First-principles data

Formula; Space group; Method; Wannier-Mott exciton binding energy [eV]; Effective Bohr radius of the Mott-Wannier exciton [Å]
Cd2SeS; P3m1, No. 156; the Wannier-Mott model (on r2SCAN's masses and permittivity); 0.036; 33.9